| Formula | System | Functional | Remark | ⁶⁹Ga quadrupolar coupling constant C_Q [MHz] | net spin within the atom's Voronoi cell [electrons] |
|---|---|---|---|---|---|
| wurtzite gallium mononitride | vacancy-Sn pair (VGa–SnGa), charge 0, spin 1, about Cs symmetry, nucleus: Ga with 4 N at 1.92 to 1.95 Å, 1.93 Å from the atom with the most spin, mean of 2 alike | DD-PBE0 on HSE06 geometries | - | 9.98 | -0.002 |
| monoclinic gallium sesquioxide | vacancy-S pair (VO–SO), charge +1, spin 1/2, on the O site with 3 Ga at a mean 1.91 Å and the O site with 3 Ga at a mean 1.91 Å, about C1 symmetry, nucleus: Ga with 5 O at 1.90 to 2.02 Å, 3.54 Å from the atom with the most spin | DD-PBE0 on HSE06 geometries | this charge is never the stable one | 27.9 | 0.058 |